First-principles data

crystal & space group & system & method & remark & result \\
\hline
bare Si(100), with buckled dimers (p(2×2)) & - & Br atom (bonded to Si of the surface) of reacted HBr (split into Br (on Si) and H (on Si)), coverage 0.85 per nm² & r2SCAN ΔSCF on r2SCAN+rVV10 geometries & its lab check passed, but had no case like this; other products may be lower & Br 3d5/2 binding energy (referenced to the vacuum level of the adsorbate-free surface, calibrated to one measured line) 74.17 eV \\
Mo(CO)6 on Mo/N-terminated β-Mo2N(001) & - & - & rev-vdW-DF2 & - & nearest-neighbor distance from adsorbate Mo to surface Mo 2.89 Å; minimum bond length from adsorbed-species carbon to surface molybdenum 2.11 Å; minimum bond length from adsorbed-species oxygen to surface molybdenum 2.14 Å; r$_{max}$(Mo–C), adsorbate-internal bonds 2.35 Å; r$_{max}$(C–O), adsorbate-internal bonds 1.35 Å \\
the reaction Ti(NH2)(HI)I3* → Ti(NH2)I3* + HI* on N/Ti-terminated TiN(100) & - & - & r2SCAN+rVV10//rev-vdW-DF2 & this method puts whole depositions too far uphill; a pose with a barely broken bond is lower & ΔE of reaction with adsorbates at infinite separation -1.23 eV \\
decomposition of SiF$_3$* into SiF$_2$* and F* over Ni/Si-terminated NiSi(010) (lattice constants ordered b < a < c) & - & - & harmonic transition-state theory on RPBE//rev-vdW-DF2 & - & decadic logarithm of the forward rate coefficient in s⁻¹ at 200 °C 7.6; decadic logarithm of the forward rate coefficient in s⁻¹ at 300 °C 8.5; decadic logarithm of the forward rate coefficient in s⁻¹ at 400 °C 9.1; base-10 logarithm of the per-site reverse rate constant in s⁻¹ at 300 °C and unit coverages 6.4 \\
amorphous InGaZnO4 of low density (4.75 g/cm³) & - & O atom (bonded to 1 In, 1 Ga and 1 Zn; 2.47 Å from the defect) at an O vacancy holding two H (charge 0; as two H on metals; the missing O was bonded to 2 In, 1 Ga and 1 Zn; nearest metals Zn at 2.0 Å, Ga at 2.4 Å, In at 2.5 Å, In at 2.5 Å and Ga at 3.3 Å) & HSE06 on r2SCAN geometries & such values missed their lab check; a learned potential made the glass; the sign means little, as η is near 1 & ¹⁷O QCC (C_Q) -4.33 MHz \\
CoAl (cobalt aluminide) & Pm$\bar{3}$m, No. 221 & interstitial carbon, most stable position, C coordination: 2 Co + 4 Al, C precursor: CH$_4$, by-product: H$_2$ & r2SCAN & not checked against measurements; run without spin, though r2SCAN would give the crystal moments & dissolution energy neglecting zero-point vibrations 5.12 eV; E$_{sol}$ (with ZPE) 4.59 eV \\
α-cristobalite SiO$_2$(101) surface with 4.9 NH$_2$/nm² & - & band of the torsion of CH3 bonded to N (one mode per cell) at the reacting site after the step N-H* + Hf(NEtMe)4 → N-Hf(NEtMe)3* + HNEtMe, A$_{cell}$ = 1.6 nm² & r2SCAN+rVV10 & such values missed their lab check in r2SCAN+rVV10; one of several forms of this termination; the product may have lower forms & vibrational frequency in the harmonic approximation 304 cm⁻¹; harmonic freq. (deuterated, H → D) 251 cm⁻¹ \\
solid Ru(C7H4BrO2)(acac)2 (C7H4BrO2 has SMILES O=c1ccc(Br)ccc1[O-]) & - & crystal of discrete molecules, P21, 2 f.u. per primitive cell & rev-vdW-DF2 & this method missed its lab check on differences between like compounds; this functional's sublimation energies depend on the pseudopotentials & static-lattice sublimation energy 164.7 kJ mol⁻¹; Δ$_{sub}$H at 298 K (approximated by static Δ$_{sub}$E − 2RT) 159.7 kJ mol⁻¹; ΔE (crystal → unrelaxed gas-phase molecules) 171.9 kJ mol⁻¹; negative of the intramolecular strain energy in the crystal -7.2 kJ mol⁻¹ \\
amorphous HfO$_2$ with 6.7×10¹⁴ OH/cm² & - & 3-hexyne adsorbed, slab cell with a surface area of 1.19 nm² & optB88-vdW//r2SCAN+rVV10 & not checked against measurements; one patch of a glass that a learned potential made & adsorption energy for molecular (undissociated) adsorption, negative if favorable -1.01 eV \\
pristine Ru(0001) & - & reaction Hf(OtBu)4 → Hf(OtBu)3* + OtBu* (Hf(OtBu)4 = tetrakis(tert-butoxo)hafnium) at a full inhibitor layer of (dimethylamino)trimethylsilane (bound by SiMe3(NMe2) → SiC5H14N* + ½ H2; 1.9 per nm²), less one molecule per cell,, slab cell with a surface area of 1.57 nm² & r2SCAN+rVV10 & not checked against measurements & ΔE$_r$ for forming the adsorbed products from the non-interacting reactants -0.45 eV \\
an isolated pair of neutral Sr atoms & - & lowest electronic state found, relative to the separate atoms & scalar-relativistic CCSD(T) & not checked against measurements & interaction energy at a separation of 1.6 Å 28.10 eV; interaction energy at a separation of 1.8 Å 15.79 eV; interaction energy at a separation of 2 Å 9.387 eV; interaction energy at a separation of 2.2 Å 5.993 eV; interaction energy at a separation of 2.4 Å 4.189 eV; interaction energy at a separation of 2.6 Å 3.176 eV \\
the reaction HCHO* → CH2* + O* on Rh(111) & - & - & harmonic transition-state theory on r2SCAN+rVV10//rev-vdW-DF2 & the same calculation in rev-vdW-DF2 missed its lab check on barriers; the slab's lower magnetic state isn't used & decadic logarithm of the forward rate coefficient in s⁻¹ at 200 °C 1.7; decadic logarithm of the forward rate coefficient in s⁻¹ at 300 °C 3.7; decadic logarithm of the forward rate coefficient in s⁻¹ at 400 °C 5.2; base-10 logarithm of the per-site reverse rate constant in s⁻¹ at 300 °C and unit coverages -1.1; log10 of the reaction probability per incident gas molecule at 300 °C -1.9 \\
A-lanthanum oxide & - & manganese incorporated on the lanthanum sublattice, net spin moment: 2 μB for charge +2, 3 μB for charge +1 & HSE06 & one charge is never the lowest (negative U); such values missed their lab check & E$_{rel}$ (q = +2, from the q = +1 geometry) 1.43 eV; Huang–Rhys factor in charge state +2, starting from the geometry of charge state +1 40; effective phonon energy ħΩ in charge state +2, along the +2/+1 configuration coordinate 32 meV; E$_{rel}$ (q = +1, from the q = +2 geometry) 1.58 eV; Huang–Rhys factor in charge state +1, starting from the geometry of charge state +2 45; effective phonon energy ħΩ in charge state +1, along the +2/+1 configuration coordinate 32 meV \\
elementary step CH$_2$CO* + * → CH$_2$* + CO* on Mo(110) & - & - & harmonic transition-state theory on RPBE//rev-vdW-DF2 & - & decadic logarithm of the forward rate coefficient in s⁻¹ at 200 °C 6.7; decadic logarithm of the forward rate coefficient in s⁻¹ at 300 °C 7.9; decadic logarithm of the forward rate coefficient in s⁻¹ at 400 °C 8.7; base-10 logarithm of the per-site reverse rate constant in s⁻¹ at 300 °C and unit coverages 4.0; log10 of the reaction probability per incident gas molecule at 300 °C 0.0 \\
the reaction Al(CH2CHCH2)(N(CH3)2)* → Al(CH2CHCH2)* + N(CH3)2* on Al/Rh-terminated RhAl(110) & - & - & r2SCAN+rVV10//rev-vdW-DF2 & this method puts whole depositions too far uphill & ΔE of reaction with adsorbates at infinite separation 0.61 eV \\
near-interface Ga_In after H addition in a stack of amorphous Al$_2$O$_3$ on (001)-oriented bixbyite In$_2$O$_3$ & - & 3.7 Å away from interface 1, within the bixbyite In$_2$O$_3$ & r2SCAN & one site in one model; not checked against measurements & binding energy (positive if bound) relative to interstitial H 7.3 Å into the bixbyite In2O3 (Fermi level at the VBM of bixbyite In2O3) 0.06 eV; binding energy (positive if bound) relative to interstitial H 7.3 Å into the bixbyite In2O3 (Fermi level at mid-gap of bixbyite In2O3) 0.06 eV; binding energy (positive if bound) relative to interstitial H 7.3 Å into the bixbyite In2O3 (Fermi level at the CBM of bixbyite In2O3) 0.06 eV \\
second TS in the Si-N bond-breaking reaction of the SiCN model cluster Si(CH$_3$)(OH)$_2$-NHSiH$_3$ with HF$_2$⁻(aq) & - & 3 further explicit waters, etchant at 1 mol/L, associative path; at this point: Si-N breaks & ωB97M-V/SMD//B3LYP-D4 & - & WBI of the Si–N bond to the leaving group 0.20; IAO charge on the central Si atom 1.83 e; leaving N atom charge (IAO) -0.99 e \\
reactant complex (RC) for the ligand-exchange reaction MoF$_6$ + SiH$_3$N(CH$_3$)$_2$ → Mo(N(CH$_3$)$_2$)F$_5$ + SiH$_3$F in the gas phase & - & total electron spin 0 & r2SCAN-D4//ωB97X-D3(BJ) & not checked against measurements & 298 K enthalpy referenced to the isolated reactants -37.5 kJ mol⁻¹ \\
MoSi$_2$ (molybdenum disilicide) & I4/mmm, No. 139 & C11b, uniaxial tension along [001] superimposed on a constant 4 GPa hydrostatic pressure, remaining stresses relaxed, stress and strain zeroed at the hydrostatic state & r2SCAN & past the first instability in r2SCAN & ΔV/V$_0$ at 12.5% tensile strain 7.8 %; ΔV/V$_0$ at 15% tensile strain 9.4 %; ΔV/V$_0$ at 17.5% tensile strain 11.1 %; ΔV/V$_0$ at 20% tensile strain 12.7 %; ΔV/V$_0$ at 22.5% tensile strain 14.4 % \\
gaseous GeCl3(OEt)⁺ & - & doublet, cation of: trichloro(ethoxy)germane & ωB97X-D3(BJ) & the ion is at best metastable & ZPVE 1.996 eV \\
the gas-phase reaction Hf(OMe)4(NMe3) → Hf(OMe)4 + NMe3 & - & - & ωB97M(2)//PBE0-D3(BJ) & not checked against measurements & BDE at 298 K 80.2 kJ mol⁻¹ \\
C54 TiGe2 & Fddd & r2SCAN structure, axes a < b < c & PBEsol & - & ⟨v$_F$⟩ 6.72 ×10⁵ m/s \\
water attack on the SiN_x model cluster Si(NH$_2$)$_2$(OH)-N(SiH$_3$)$_2$ in the aqueous phase with rupture of the Si–N bond & - & neat H₂O, associative path, 3 added explicit H₂O & r2SCAN-D4/SMD//B3LYP-D4 & this method missed its lab check; the change with temperature is unreliable; probably overstates the barrier, as another protonated group would leave first; ωB97M-V's Si-N barriers are far below those from measured etch rates & base-10 logarithm of the per-bond Eyring rate (s⁻¹) in neat water at 80 °C 2.5; base-10 logarithm of the per-bond Eyring rate (s⁻¹) in neat water at 160 °C 4.1 \\
disordered RuO$_2$ layer on Ru(0001), with 3.8 OH per nm² (a model of ruthenium's native oxide) & - & reaction [C4H9S]* + Ru(tmm)(CO)3 → [C4H9S]Ru(tmm)(CO)2* + CO (Ru(tmm)(CO)3 = tricarbonyl(trimethylenemethane)ruthenium) at a full inhibitor layer of butanethiol (bound by BuSH + OH* → C4H9S* + H2O; 3.8 per nm²), less one molecule per cell,, slab cell with a surface area of 1.57 nm² & rev-vdW-DF2//r2SCAN+rVV10 & not checked against measurements; an unconfirmed saddle; its electronic state is in doubt; one patch of a glass that a learned potential made; the reference layer relaxed to a lower form & transition-state energy relative to the separated reactants 1.59 eV; E$_a$ from the adsorbed state 2.09 eV \\